Compound & Symmetry & Case & Functional & Remark & Result \\
\hline
Zr$_{2}$V$_{3}$IrGa$_{2}$ & Imm2 & - & DFT (PBEsol) & - & density of states within about 0.4 eV of the Fermi energy 1.042 states/eV per atom; spin polarisation in the vicinity of the Fermi level 3.48 %; maximum local spin moment 0.874 μ_B; Zr$_{5}$IrGa$_{2}$–V$_{5}$IrGa$_{2}$ mixing energy (I4/mmm endmembers as reference) 119.5 meV atom⁻¹ \\
cubic perovskite BaMoO$_{3}$ & Pm$\bar{3}$m & Ge substituting for Mo, 25% Ge doping & DFT (PBEsol) & - & density of states within about 0.4 eV of the Fermi energy 0.311 states/eV per atom \\
BaRh$_{6}$Ge$_{4}$ & P$\bar{6}$m2 & - & DFT (PBEsol) & - & density of states within about 0.4 eV of the Fermi energy 0.428 states/eV per atom \\
Y$_{12}$In$_{3}$Al & P4/mmm & Tl substituting for In (site 2 of 2), site fraction 1/6 & hybrid DFT (HSE06) & - & density of states within about 0.4 eV of the Fermi energy 1.076 states/eV per atom \\
Y3Au7Ga4 & P-1 & - & SCAN+rVV10 & - & density of states within about 0.4 eV of the Fermi energy 0.431 states/eV per atom \\
L12 TiCo3 & Pm-3m & - & DFT (LDA) & - & density of states within about 0.4 eV of the Fermi energy 1.405 states/eV per atom; maximum local spin moment 0.001 μ_B \\
FePd$_{2}$Cu & P4/mmm & neutral Pd vacancy, simulation box of 32 atoms & DFT (PBEsol) & - & density of states within about 0.4 eV of the Fermi energy 0.741 states/eV per atom; spin polarisation in the vicinity of the Fermi level -45.74 %; net spin magnetization integrated over the cell 27.84 μ_B; maximum local spin moment 3.049 μ_B \\
SrSc$_{2}$In$_{3}$ & P4/mmm & Cd substituting for In (14-fold site), site fraction 1/12 & DFT (r2SCAN) & - & density of states within about 0.4 eV of the Fermi energy 0.638 states/eV per atom \\
Ag$_{2}$Cu & P3m1 & Zn substituting for Ag (site 3 of 6), site fraction 1/24 & hybrid DFT (HSE06) & - & density of states within about 0.4 eV of the Fermi energy 0.227 states/eV per atom \\
SrZnF$_{5}$ & C2/c & La substituting for Sr, site fraction 1/4 & hybrid DFT (HSE06) & doubtful: the average over energy may be far from the value at the Fermi level itself, and can even change the other way & density of states within about 0.4 eV of the Fermi energy 0.350 states/eV per atom \\
Sr$_{2}$MnFeO$_{6}$ & P4/mmm & neutral Mn vacancy, simulation box of 40 atoms & DFT (r2SCAN) & - & density of states within about 0.4 eV of the Fermi energy 0.305 states/eV per atom; net spin magnetization integrated over the cell 21.19 μ_B; maximum local spin moment 3.167 μ_B \\
MnFe$_{8}$Pt$_{2}$Pd & Pm & - & hybrid DFT (HSE06) & not the ground state & density of states within about 0.4 eV of the Fermi energy 0.336 states/eV per atom; spin polarisation in the vicinity of the Fermi level -52.01 %; maximum local spin moment 4.003 μ_B \\
Ca$_{4}$MgAg & P4/mmm & neutral Mg antisite on the Ca site (4-fold site), simulation box of 24 atoms & r²SCAN+SOC & - & density of states within about 0.4 eV of the Fermi energy 0.821 states/eV per atom \\
FeZn$_{2}$ & I4$_{1}$/amd & - & WC & - & density of states within about 0.4 eV of the Fermi energy 0.567 states/eV per atom; spin polarisation in the vicinity of the Fermi level -44.59 %; maximum local spin moment 2.283 μ_B \\
ScAg$_{2}$Al$_{3}$ & P6/mmm & - & OFR2 & - & density of states within about 0.4 eV of the Fermi energy 0.320 states/eV per atom \\
Cu$_{4}$ZnCdO$_{8}$ & F$\bar{4}$3m & - & DFT (LDA) & - & density of states within about 0.4 eV of the Fermi energy 0.742 states/eV per atom; spin polarisation in the vicinity of the Fermi level 3.96 %; maximum local spin moment 0.565 μ_B \\
Mg$_{24}$B$_{47}$C & R32 & - & DFT (PBEsol) & - & density of states within about 0.4 eV of the Fermi energy 0.218 states/eV per atom \\
Hf$_{3}$FeCo$_{2}$ & P$\bar{3}$m1 & - & r²SCAN+rVV10 & - & density of states within about 0.4 eV of the Fermi energy 0.441 states/eV per atom; spin polarisation in the vicinity of the Fermi level 50.93 %; maximum local spin moment 1.343 μ_B \\
TaNbWMo & Cmm2 & - & DFT (PBEsol) & doubtful & density of states within about 0.4 eV of the Fermi energy 0.685 states/eV per atom \\
Sn4S3SeTe4 & P3m1 & Al substituting for Sn (site 1 of 4), 1 in 12 & HSE06+D3(BJ) & - & density of states within about 0.4 eV of the Fermi energy 0.196 states/eV per atom \\
SrPt$_{4}$ZnSb & P$\bar{1}$ & - & DFT (r2SCAN) & - & density of states within about 0.4 eV of the Fermi energy 0.297 states/eV per atom \\
LaScPt$_{2}$ & P4/mmm & - & DFT (LDA) & - & density of states within about 0.4 eV of the Fermi energy 0.803 states/eV per atom \\
PtNi$_{3}$GeSi$_{3}$ & R3 & Al substituting for Ge, site fraction 1/4 & SG4 & doubtful: the average over energy may be far from the value at the Fermi level itself, and can even change the other way & density of states within about 0.4 eV of the Fermi energy 0.384 states/eV per atom \\
L12 Fe$_{3}$Al & Pm$\bar{3}$m & Pd substituting for Fe, 16.7% Pd doping & rSCAN & - & density of states within about 0.4 eV of the Fermi energy 0.528 states/eV per atom; spin polarisation in the vicinity of the Fermi level -50.14 %; net spin magnetization integrated over the cell 12.41 μ_B; maximum local spin moment 2.671 μ_B \\